Calculated properties

According to PBE+SOC, Ge3C [P-4m2] has a density of states within about 0.2 eV of the Fermi level of 0.081 states/eV per atom.
According to GFN1-xTB (tight binding), a two-dimensional structure of WNbS2Se2 (remark: doubtful: it relaxed to a cell whose proportions differ from the given one's by over 8%) has a density of states within about 0.2 eV of the Fermi level of 0.389 states/eV per atom.
According to revPBE, Cr3TaSi4 [R3] has a density of states within about 0.2 eV of the Fermi level of 0.909 states/eV per atom.
At the r2SCAN level, Ac3Ge [P63/mmc] (lattice parameters set to Ac3Si values) (remark: doubtful) shows a density of states within about 0.2 eV of the Fermi level of 0.922 states/eV per atom.
At the PBEsol level, Ga2WB2 [Imm2] (remark: doubtful) shows a density of states within about 0.2 eV of the Fermi level of 0.044 states/eV per atom.
According to LDA, PtTe2 [P-3m1] ((10-10) plane strained biaxially by +2%, remaining dimensions unchanged) has a density of states within about 0.2 eV of the Fermi level of 0.431 states/eV per atom.
At the PBE level, CuHfN2 [P3m1] (-1.5% uniaxial strain along [0001]) shows a density of states within about 0.2 eV of the Fermi level of 0.876 states/eV per atom, a mean Fermi velocity of 2.466 10⁵ m/s and an energy relative to the unstrained cell of 2.511 meV/atom.
According to PBEsol, cubic Laves phase Co2Zr has a density of states within about 0.2 eV of the Fermi level of 1.229 states/eV per atom.